With HSE06, we obtain for H_i near the o-HfO2(100)/a-SiO2 interface (1.0 Å into the amorphous SiO2 from interface 2, bonded to 1 O at charge +1, bonded to 1 Hf + 1 Si at charge -1) (remark: one site in one model; a metastable level; the H stays a proton, with its electrons on the stack's own atoms; this method missed its lab check; includes rebonding) a vertical -1→0 CTL above the VBM of o-HfO2 of 0.18 eV, an ionic relaxation energy in charge state 0 after a vertical transition from charge state -1 of 3.40 eV and a total mass-weighted displacement, 0/-1 of 11.6 amu^½ Å.

Calculations on Y at the Hf position neighboring Ta at the Hf position in orthorhombic HfO2 (space group Pca2_1) (charge -1, spin 1/2, about C1 symmetry, nucleus: O with 3 Hf at 2.13 to 2.25 Å and 1 Ta at 2.14 Å, 2.14 Å from the atom with the most spin) with DD-PBE0 on HSE06 geometries (remark: the electron may be partly the host's own) yield a ¹⁷O isotropic hyperfine coupling constant of 1.18 MHz, an anisotropic ¹⁷O hyperfine coupling constant b (A∥ = a + 2b) of -3.50 MHz and a spin density integrated over the atom's Voronoi cell of 0.040 electrons.

Calculations on an O atom (bonded to 3 In and 1 Ga; 2.56 Å from the defect) at an O vacancy (charge 0; the missing O was bonded to 4 In; nearest metals In at 1.8 Å, In at 1.9 Å, In at 2.4 Å, In at 2.5 Å and Ga at 3.5 Å) in a-In-Ga-O (cation ratio In:Ga = 2:1) with r²SCAN (remark: not checked against measurements; a learned potential made the glass; with the core hole its sign may differ) yield an initial-state chemical shift of the O 1s binding energy from its mean in the defect-free film of 0.42 eV and an O 1s BE shift (initial state only, same atom, defective minus pristine) of 0.25 eV.

Calculations on a Zn atom (bonded to 4 O; 2.49 Å from the defect) at an O vacancy holding two H (charge 0; as two H on metals; the missing O was bonded to 1 In, 1 Ga and 2 Zn; nearest metals In at 2.1 Å, Zn at 2.1 Å, Zn at 2.1 Å, Ga at 2.5 Å and Zn at 3.4 Å) in amorphous indium gallium zinc oxide with an atomic ratio of In:Ga:Zn = 1:1:2 with r²SCAN (remark: not checked against measurements; a learned potential made the glass; with the core hole its sign may differ) yield an initial-state chemical shift of the Zn 1s binding energy from its mean in the defect-free film of -0.11 eV and a Zn 1s BE shift (initial state only, same atom, defective minus pristine) of 0.22 eV.

With RPBE on r2SCAN geometries, we obtain for Ag at the vanadium position in hexagonal V2AlC (space group P6_3/mmc) (remark: not checked against measurements) an Ag impurity formation energy, referenced to bulk Ag and bulk V of 3.48 eV.

With r²SCAN, we obtain for an O atom (bonded to 1 In and 2 Ga; 3.66 Å from the defect) at an O vacancy holding one H (charge -1; as H on metal; the missing O was bonded to 2 In and 1 Zn; nearest metals In at 1.5 Å, In at 1.8 Å, Zn at 2.1 Å, Ga at 3.3 Å and Zn at 3.5 Å) in amorphous InGaZnO4 of low density (5.24 g/cm³) (remark: not checked against measurements; a learned potential made the glass; it may ionize in a larger cell; metals trap two of the electrons, and in HSE06 such forms are almost never as stable as charge +1; without the cell's charged background, about 0.2 eV higher per unit of positive charge; with the core hole its sign may differ) an initial-state chemical shift of the O 1s binding energy from its mean in the defect-free film of 0.09 eV and an O 1s BE shift (initial state only, same atom, defective minus pristine) of 0.02 eV.

Calculations on the aqueous cleavage of the Si-N bond of SiF2-NH in the ring SiF2NH(SiH2NH)3 (a cluster model of silicon nitride) by HF2⁻ (3 further explicit waters, etchant at 1 mol/L, an alternative to the lowest path found, associative path) with r2SCAN-D4/SMD//B3LYP-D4 (remark: this method missed its lab check; ωB97M-V's Si-N barriers are far below those from measured etch rates) yield a Gibbs free energy of activation ΔG‡ at 25 °C for the greatest climb from the reactants or any previously reached minimum of 28.7 kJ mol⁻¹.

With LC-ωPBE, we obtain for the •C≡Si3 defect near the interface of SiO2 on polar-face 4H-SiC in model 2 (0.8 Å into the 4H-SiC from interface 2, the C face, (000-1), of 4H-SiC against SiO2, total charge 0, reaction: C• + H2 → C-H + H) (remark: one path at one site in one model; the start is hardly a minimum; the same calculation in HSE06 missed its lab check) an E_TS − E_IS of 0.04 eV and an energy of reaction (final minus initial state) of -0.27 eV.